Simulation summary

| compound | symmetry | case | method | remark | result |
|---|---|---|---|---|---|
| ordered In₀.₂₅Ga₀.₇₅S | R3m | V_S⁰ (site 2 of 4), 32-atom simulation cell, with respect to the elemental phases | DFT (LDA) | doubtful: it includes the strain energy of another functional's geometry | formation energy 2.09 eV |
| FeCd₄OSe₄ | I-4 | - | MS-B86bl | - | density of states within about 0.4 eV of the Fermi level 0.129 states/eV per atom; spin polarisation near the Fermi level -89.06 %; largest spin moment on one atom 3.395 μB |
| Ga₂AgRhLa | Cmme | Au_Ag, 1-in-6 replacement | DFT-HSE06 | - | density of states within about 0.4 eV of the Fermi level 0.425 states/eV per atom |
| wolframite-type VInO₄ | P2/c | Te_V, 1-in-4 replacement | DFT-HSE06 | doubtful | calculated widest gap near the Fermi level 2.104 eV |
| Mg4IrRhSn2 | P-6m2 | neutral Sn vacancy (next to 3 Rh), 32-atom cell, from the pure elements | DFT-r2SCAN | - | formation energy 2.95 eV |
| PdCs₂S₂(010) surface | Immm | 18.4 Å thin film | DFT-PBEsol | - | surface energy 0.46 J/m2 |
| SnGe₁₀Si | P3m1 | V_Sn⁰, 48 atoms/cell | DFT-HSE06 | - | calculated gap between filled and empty levels 0.000 eV |
| Zr6FeZn | C2/m | neutral Zn-on-Zr antisite (13-fold site), 32-atom cell, from the pure elements | MACE-MPA-0 (machine-learned potential) | - | formation energy 0.16 eV |